Within r2SCAN, Na3Sr3Zn (space group Imm2) is found to have a calculated density of 2.31 g/cc, a decomposition energy (negative if stable) of 99 meV per atom and a DOS at E_F of 0.76 per eV per atom.

Within r2SCAN+rVV10, monoclinic Pd₅Te (space group C2/m) is found to have a calculated density of 11.41 g/cc, a decomposition energy (negative if stable) of -15 meV per atom, an energy of cohesion of 4.32 eV per atom and a DOS at E_F of 0.52 per eV per atom.

orthorhombic Nd₃Cu₄Sn₂Ge₂ (space group Immm) was studied in r2SCAN, where its calculated density equals 8.00 g/cc, its decomposition energy (negative if stable) equals -22 meV per atom and its DOS at E_F equals 0.20 per eV per atom.

cubic Sc₁₁Os₄ (space group Fm3̄m) was studied in r2SCAN, where its calculated density equals 7.04 g/cc, its decomposition energy (negative if stable) equals -36 meV per atom, its energy of cohesion equals 5.51 eV per atom and its DOS at E_F equals 0.47 per eV per atom.